First-principles data

compound & system & functional & remark & result \\
\hline
isolated system of one neutral oxygen atom and one neutral bismuth atom & lowest electronic state found, classical scattering by the repulsive part of the potential, Bi striking O at rest, by laboratory energy & scalar-relativistic r2SCAN & not checked against measurements & Sn(E = 1406 eV) 635 eV Å²; Sn(E = 4219 eV) 1150 eV Å²; Sn(E = 14062 eV) 1950 eV Å²; Sn(E = 42186 eV) 2800 eV Å² \\
isolated system of one neutral gallium atom and one neutral bismuth atom & lowest electronic state found, classical scattering by the repulsive part of the potential, Bi striking Ga at rest, by laboratory energy & scalar-relativistic r2SCAN & not checked against measurements & Sn(E = 400 eV) 727 eV Å²; Sn(E = 1199 eV) 1430 eV Å²; Sn(E = 3997 eV) 2730 eV Å²; Sn(E = 11992 eV) 4510 eV Å² \\
isolated system of one neutral hydrogen atom and one neutral chromium atom & lowest electronic state found, classical scattering by the repulsive part of the potential, Cr striking H at rest, by laboratory energy & scalar-relativistic r2SCAN & not checked against measurements & Sn(E = 5258 eV) 153 eV Å²; Sn(E = 15775 eV) 209 eV Å²; Sn(E = 52583 eV) 229 eV Å²; Sn(E = 157750 eV) 190 eV Å² \\
isolated system of one neutral copper atom and one neutral cesium atom & lowest electronic state found, classical scattering by the repulsive part of the potential, Cu striking Cs at rest, by laboratory energy & scalar-relativistic r2SCAN & not checked against measurements & Sn(E = 148 eV) 285 eV Å²; Sn(E = 443 eV) 547 eV Å²; Sn(E = 1478 eV) 1030 eV Å²; Sn(E = 4434 eV) 1640 eV Å² \\